Calculated properties

NbPo2 (space group R3m) was studied in r2SCAN+rVV10, where its interband onset equals 0.33 eV, its sunlight absorbed by an opaque piece equals 60 %, its daylight through a 10 nm film equals 36 %, its width of hyperbolic range equals 0.00 eV and its mean interband ε2 from 800 to 2500 nm equals 9.6. Within r2SCAN, intermetallic ScCu4Ga (space group F-43m) is found to have an interband onset of 0.61 eV, a plasmonic quality −ε1/ε2 at 633 nm of 0.70, a sunlight absorbed by an opaque piece of 31 %, a daylight through a 10 nm film of 16 % and a mean interband ε2 from 800 to 2500 nm of 48.